B3LYP-D4/C-PCM with no outer waters predicts that [Ce(C4H4O6)(OH)(H2O)4]+ in aqueous media (dodecahedral, singlet, ligand bound by 1 alcohol OH and 2 carboxyl O, protonated at alcohol O and coordinated alcohol O; ligand, in any protonation state: L-tartrate) has a highest harmonic wavenumber of 3827 cm-1. r2SCAN on HSE06 geometries gives a defect pair of a W substitutional on Hf and a La substitutional on Hf (W_Hf–La_Hf) in monoclinic HfO2 (P21/c) (charge 0, spin 1/2, about C1 symmetry, nucleus: O with 3 Hf at 2.09 to 2.39 Å, 1 W at 2.17 Å and 1 O at 2.32 Å, 2.17 Å from the atom with the most spin) (remark: in a test radical the isotropic part was over 25% off the all-electron value) an isotropic ¹⁷O hyperfine coupling a of -3.48 MHz and an axial ¹⁷O hyperfine coupling b (A∥ = a + 2b) of -3.08 MHz. HSE predicts that a defect pair of a La substitutional on Zr and a Ge substitutional on Zr (La_Zr–Ge_Zr) in monoclinic ZrO2 (P21/c) (charge 0, spin 1/2, about C1 symmetry, nucleus: O with 3 Zr at 2.05 to 2.17 Å, 2.7 Å from the atom with the most spin) (remark: a lower, rearranged state exists) has a net p spin on the atom (in its PAW sphere) of 0.015 electrons. r2SCAN+rVV10 predicts that a slab of Pca2_1 Hf0.5Zr0.5O2(111) in contact on both sides with the (111) surface of short-circuited rhodium electrodes (6 cation planes thick, ordered alloy, fcc Rh strained to fit the film, abrupt single-domain model, polarization counted from cubic fluorite, with 1/2 N added for each outermost cation at its top interface, polarized toward the top interface) (remark: the same calculation in HSE06 missed its lab check) has an electron barrier (interface that the polarization points away from) of 2.12 eV, an electron barrier (interface that the polarization points toward) of 2.35 eV, a hole barrier (interface that the polarization points away from) of 2.49 eV and a hole barrier (interface that the polarization points toward) of 2.25 eV. r²SCAN predicts that a Zn atom (bonded to 4 O; 2.48 Å from the defect) (the higher in coupling of 2 such) at interstitial H (charge -1; as a hydroxyl; nearest metals Zn at 2.5 Å, Zn at 2.5 Å, Zn at 2.5 Å, Zn at 2.8 Å and Ga at 3.2 Å) in amorphous In-Ga-Zn oxide (In:Ga:Zn = 1:1:4) (remark: such values missed their lab check; a learned potential made the glass; it may ionize in a larger cell; metals trap two of the electrons, and in HSE06 such forms are almost never as stable as charge +1) has a quadrupole coupling C_Q of ⁶⁷Zn of 19.4 MHz and a field-gradient asymmetry η of 0.80. r2SCAN+rVV10 predicts that hexagonal La2O3(0001), originally bare, after O-to-Br substitution of 1.7 O per nm² at 2 Br per replaced O (1.20 nm² surface cell) (remark: from a provisional projection) has a mean ICOHP of the intact back bonds to O before the modification (surface La bonded to 1 Br of the added atoms) of -3.15 eV and a mean ICOHP of the intact back bonds to O after the modification (surface La bonded to 1 Br of the added atoms) of -3.26 eV. DFT-LDA predicts that polar orthorhombic (Pca21) ZrO2 with La on 6.25% of the cation sites and compensating vacancies on 1.56% of the O sites ((111) film at 0% biaxial strain, one quasi-random Zr30La2O63 cell, uniform polarization reversal through the tetragonal structure) (remark: the same calculation in r2SCAN+rVV10 missed its lab check; real films switch at far lower fields) has an intrinsic coercive field from the path's steepest slope (forward) of 17.0 MV/cm and an intrinsic coercive field from the path's steepest slope (backward) of 6.0 MV/cm. transition-state theory on rev-vdW-DF2//r2SCAN+rVV10 gives the reaction In(CH3)2* → InCH3* + CH3* (decomposition of an adsorbed fragment; the group's CH3 moves to a surface Al atom that is three or more bonds from its site, and its In atom bonds to a surface N atom that is two bonds from its site) at two bonded surface atoms (Al-H and N-In(CH3)2) on otherwise clean AlN(10-10) (1.23 nm² cell) (remark: r2SCAN+rVV10 missed its lab check on barriers; the saddle may be that of another motion) a log10 of the rate constant of crossing the barrier in s⁻¹ (1600 °C) of 12.7. r2SCAN on r2SCAN+rVV10 geometries gives a surface O atom (bonded to Ge, and to Mg of the adsorbate; level with the adsorbate-free surface's top heavy atom) beside the adsorbed product of the step O-H* + MgCp2 → O-Mg(C5H5)* + CpH on dimerized Ge(100) (2×1) fully covered by OH/H pairs, one per dimer, with the OH groups in line along one side of the row (surface concentration Γ = 0.78 nm⁻²) (remark: the product may have lower forms) a Bader charge of O (ground state) of -1.34 e and a Bader charge of O (with the core hole, counting its charge) of -0.80 e. HSE06 on r2SCAN geometries predicts that an O atom (bonded to 2 Ga and 2 Zn; 3.09 Å from the defect) at interstitial H (charge -1; as H on metal; nearest metals Zn at 1.7 Å, Ga at 1.7 Å, Zn at 2.5 Å, Zn at 2.9 Å and Zn at 3.1 Å) in In-Ga-Zn oxide (amorphous, 1:3:6 metal atomic ratio) (remark: such values missed their lab check; a learned potential made the glass; usually not the lowest form at this charge) has a quadrupole coupling C_Q of ¹⁷O of -3.50 MHz. harmonic transition-state theory on r2SCAN+rVV10//rev-vdW-DF2 gives the reaction Cu(hfac)(cod)* → Cu(cod)* + hfac* on Al-terminated θ-CuAl2(001) precovered with 21.9 Cu per nm² (1.83 nm² cell, cod: 1,5-cyclooctadiene, hfac: hexafluoroacetylacetonate) (remark: the same calculation in rev-vdW-DF2 missed its lab check on clean surfaces' barriers; the saddle has no imaginary mode on a rigid slab; the surface itself rearranges; counts from the reactant's rearranged layer; the layer is metastable; an earlier saddle may be higher; may be too fast, as any rise to the separated fragments isn't counted) a log10 of the reaction probability per collision from the gas (300 °C) of 0.0. r²SCAN predicts that an O atom (neighbours In at 2.03 Å (which has 4 O), In at 2.10 Å (6 O), In at 2.20 Å (5 O); 2.63 Å from the defect) at an O vacancy holding two H (charge 0; as two H on metals; the missing O was bonded to 3 In and 1 Ga; nearest metals Ga at 2.1 Å, In at 2.2 Å, In at 2.2 Å, In at 2.3 Å and In at 3.6 Å) in amorphous indium-gallium oxide (3:1 In:Ga) (remark: such values missed their lab check; a learned potential made the glass) has a quadrupole coupling C_Q of ¹⁷O of 5.60 MHz and a field-gradient asymmetry η of 0.58. DFT-LDA predicts that AlN (wurtzite), Mg content 8.33% and Si content 8.33% of cation sites ((0001)-oriented film at +2% epitaxial strain, biaxial, one Al40Mg4Si4N48 special quasirandom structure, uniform switching through the hexagonal layered (h-BN-type) phase) (remark: the same calculation in r2SCAN+rVV10 missed its lab check; real films switch at far lower fields) has an intrinsic coercive field from the path's steepest slope (forward) of 26.5 MV/cm and an intrinsic coercive field from the path's steepest slope (backward) of 26.5 MV/cm. optB86b-vdW on r2SCAN geometries gives vacancy-mediated Be diffusion in TiAl3 (I4/mmm) (on the Al sublattice, in a pair with one Al vacancy) (remark: not checked against measurements; activation energies built on it missed their lab check) a migration barrier (within the (001) plane) of 1.12 eV, a upper bound on the migration barrier (in all three dimensions) of 1.34 eV and a top of the highest hop in which the guest moves (above the lowest guest-vacancy pair) of 1.16 eV. LAK on r2SCAN geometries predicts that a Zn atom (bonded to 5 O; 3.96 Å from the defect) at interstitial H (charge +1; as a hydroxyl; nearest metals Zn at 2.4 Å, Zn at 2.4 Å, Zn at 2.5 Å, Zn at 2.5 Å and In at 3.0 Å) in amorphous In-Zn oxide (In:Zn = 1:3) (remark: such values missed their lab check; a learned potential made the glass; includes a lasting rearrangement of the glass) has a quadrupole coupling C_Q of ⁶⁷Zn of 28.5 MHz. PBEsol on r2SCAN geometries gives an Ni atom inserted into amorphous As2Se3 (mean over the most stable site of each cell) (remark: not checked against measurements; a learned potential made the glass; the guest binds to a flaw of the glass in some cells) a transition level above valence band (+2/+1) of 0.03 eV, a transition level above valence band (+1/0) of 0.17 eV and a transition level above valence band (0/-1) of 0.98 eV. CCSD(T)//ωB97X-D3(BJ) predicts that the gas-phase reaction Nb(NH2)F4 + NH3 → Nb(NH2)2F3 + HF (remark: the same calculation in ωB97M-V missed its lab check on transition metals' reaction enthalpies) has a reaction enthalpy at 298 K of 67.3 kJ/mol. HSE gives a Si dangling bond (backed by two Si and one Ge, a model of the Pb1 centre) with B in place of the Si near the interface of SiO2 on Si0.75Ge0.25(001) with the in-plane lattice parameter of the Si0.75Ge0.25 fixed to that of Si (z = 1.0 Å into Si0.75Ge0.25, with z = 0 at interface 1) (remark: one site in one model; one charge is only metastable; this method missed its lab check) a transition level above valence band of Si0.75Ge0.25 (0/-1) of 0.96 eV. HSE gives Pt on Zn's site in MgZnO2 (Pmc21) (an ordered alloy, with the pure elements as reservoirs) (remark: a hybrid suits this metal reservoir poorly; not checked against measurements) a formation energy with Fermi level in mid gap of 4.73 eV, a most stable charge with Fermi level in mid gap of 1 e, a formation energy with Fermi level at valence band top (charge +2) of 1.84 eV, a formation energy with Fermi level at valence band top (charge +1) of 2.80 eV, a formation energy with Fermi level at valence band top (charge 0) of 5.25 eV and a formation energy with Fermi level at valence band top (charge -1) of 8.26 eV. LDA on r2SCAN+rVV10 geometries gives (001)-oriented polar orthorhombic Hf0.5Zr0.5O2 (space group Pca2_1) between short-circuited tantalum-terminated TaN(111) electrodes (8 cation planes thick, ordered alloy, rock-salt TaN strained to fit the film, abrupt single-domain model, polarization counted from cubic fluorite, with 1/2 O removed and 1/2 F added for each outermost cation at its top interface, polarized toward the top interface) (remark: the same calculation in HSE06 missed its lab check; an electrode reconstructed) an electron barrier (interface that the polarization points away from) of 0.65 eV, an electron barrier (interface that the polarization points toward) of 1.28 eV, a hole barrier (interface that the polarization points away from) of 3.35 eV and a hole barrier (interface that the polarization points toward) of 2.71 eV. r²SCAN gives a defect pair of interstitial H and a missing Mo atom (H_i–v_Mo) in 2H-MoS2 (2H stacking, cell parameters taken from experiment, defect charge -3) (remark: such values missed their lab check, which had only other elements; an unsure alignment) an initial-state S 2p binding-energy shift from the perfect crystal (one atom 0.5 Å from the defect's centre) of -0.78 eV, an initial-state Mo 3d binding-energy shift from the perfect crystal (mean over 2 atoms 2.5 Å from the defect's centre) of -1.25 eV, an initial-state S 2p binding-energy shift from the perfect crystal (one atom 2.7 Å from the defect's centre) of -1.86 eV, an initial-state S 2p binding-energy shift from the perfect crystal (mean over 2 atoms 2.8 Å from the defect's centre) of -2.06 eV, an initial-state S 2p binding-energy shift from the perfect crystal (mean over 2 atoms 3.6 Å from the defect's centre) of -0.92 eV and an initial-state Mo 3d binding-energy shift from the perfect crystal (mean over 2 atoms 3.7 Å from the defect's centre) of -1.37 eV. r2SCAN+rVV10 predicts that a neutral P atom on Sb's site in clean GaSb(110) (1.58 nm² cell) has a mean length of the P atom's bonds to the host (in the top atomic layer) of 2.36 Å, a mean length of the P atom's bonds to the host (in the second atomic layer) of 2.41 Å, a mean length of the P atom's bonds to the host (in the third atomic layer) of 2.43 Å, a mean length of the P atom's bonds to the host (in the fourth atomic layer) of 2.42 Å and a mean length of the P atom's bonds to the host (in the sixth atomic layer) of 2.42 Å. HSE06 ΔSCF on r2SCAN geometries predicts that a defect pair of a missing As atom and a C substitutional on As (v_As–C_As) in B3 AlAs (charge +2, atom: C with 4 Al at 1.95 to 2.05 Å, part of the defect) (remark: such values missed their lab check; one k-point can split like atoms by about 0.3 eV) has a core-level C 1s binding-energy shift (relative to C on As's site at charge -1) of 1.00 eV. RPBE//r2SCAN+rVV10 gives the etch step *Ga + *NH2 + HBr(g) → *Ga-Br + NH3(g) (HBr turning NH2 into NH3) on (0001) surface of GaN with three quarters of the topmost gallium atoms capped by NH2 and the remainder by NH3 (1.05 nm² surface cell) (remark: not checked against measurements; the polar slab has an unscreened field) a reaction energy (from the separated reactants to the separated products, at the best site found) of -1.13 eV and a reaction energy (from the separated reactants to the adsorbed products, before desorption) of -0.34 eV. HSE gives an O vacancy in the interfacial region of orthorhombic HfO2(100) on amorphous SiO2 (depth 0.3 Å into o-HfO2 measured from interface 1, 2 Hf + 1 Si coordination) (remark: one site in one model) a net spin moment (charge state +1) of 1 μB, a shortest distance across the vacancy, Hf-Hf (charge state +1) of 3.97 Å and a largest Hirshfeld spin of one atom, on Si (charge state +1) of 0.57 μB. r2SCAN on HSE06 geometries predicts that S on C's site next to a vacancy of Si in 4H-SiC (P63mc) (4H polytype, charge 0, spin 1, on the hexagonal site of C and the hexagonal site of Si, about Cs symmetry) has a net spin on all the C atoms of 1.91 electrons, a net spin on all the S atoms of 0.02 electrons and a net spin on all the Si atoms of 0.06 electrons. r²SCAN predicts that an O atom (bonded to 1 In and 2 Ga; 2.84 Å from the defect) at interstitial H (charge +1; as a hydroxyl; nearest metals Ga at 2.4 Å, Ga at 2.5 Å, In at 3.0 Å, Ga at 3.2 Å and Ga at 3.3 Å) in amorphous indium-gallium oxide (1:2 In:Ga) (remark: such values missed their lab check; a learned potential made the glass; includes a lasting rearrangement of the glass) has a quadrupole coupling C_Q of ¹⁷O of 5.50 MHz and a field-gradient asymmetry η of 0.62. r²SCAN gives Ta-for-Al substitution at the coincidence-site-lattice interface of RuAl(110) with O-terminated α-quartz SiO2(0001) (solute at the most open of the Al sites, 1.26 nm² of interface per solute, matching 10:6 surface unit cells, rotated 0°, SiO2 at 1.1% and -1% strain) (remark: not checked against measurements; an idealized interface, with no sites tried inside the SiO2; the partner has distorted; may not be fully relaxed; the host has moments that may be an artifact; the interface was relaxed in a higher electronic state) a segregation energy from a substitutional site in bulk RuAl (negative if bound) of 0.56 eV. r2SCAN+rVV10 predicts that the band of the Al-O stretch of O bonded to Al and two Zn (one mode per cell) at the reacting site after the step AlMe2* → AlMe* + Me* (earlier: AlMe3 monomer dissociates at its bond to Me) on a-InGaZnO4, bare surface (cell area 1.2 nm²) (remark: such values missed their lab check in r2SCAN+rVV10; one small patch, and a learned potential made the glass; the product may have lower forms) has a harmonic wavenumber of 842 cm-1 and a harmonic wavenumber with D in place of H of 835 cm-1. HSE06 on r2SCAN geometries predicts that an O atom (bonded to 2 In and 1 Ga at 1.87 to 2.14 Å) in In-Ga-Zn oxide (amorphous, 5:1:3 metal atomic ratio) (melt-quench model no. 6, without defects) (remark: such values missed their lab check; a learned potential made the glass) has a quadrupole coupling C_Q of ¹⁷O of 3.13 MHz. HSE06 + transition-state theory with a kT/h prefactor predicts that a Ga DB backed by three As atoms near the In0.5Ga0.5As(110)/Al2O3 interface (1.2 Å into the In0.5Ga0.5As from interface 1, the upper (110) face of In0.5Ga0.5As against Al2O3, total charge 0, reaction: Ga• + H2O → Ga-OH + H) (remark: one path at one site in one model; the released atom ends up bonded, not free; a carrier stays in the bands, so the reacting atoms have another charge; not checked against measurements) has a log10 of the zero-point-corrected forward rate per second (at 125 °C) of 11.0, a log10 of the zero-point-corrected forward rate per second (at 400 °C) of 12.0, a log10 of the zero-point-corrected reverse rate per second (at 125 °C) of -0.1 and a log10 of the zero-point-corrected reverse rate per second (at 400 °C) of 5.5. PBEsol ΔSCF on r2SCAN+rVV10 geometries predicts that a surface O atom (bonded to 3 Al; accepting an H bond from O; 2.4 Å below the adsorbate-free surface's top heavy atom) beside intact adsorbed MeOH on α-Al2O3(0001) after hydroxylation, with 5.1 OH/nm² in terminal and 5.1 OH/nm² in bridging positions (surface concentration Γ = 0.73 nm⁻²) (remark: a bond of the surface opens) has a core-level O 1s binding energy (from the vacuum level of the adsorbate-free surface, calibrated to one measured line) of 536.44 eV and a core-level O 1s binding-energy shift (relative to the substrate's own line) of -0.07 eV.